We ran PET-OMat-S (machine-learned potential) on the (100) face of LiZnPS₄ in I4̄ (8.6 Å film) and found that its surface energy is 0.24 J/m2.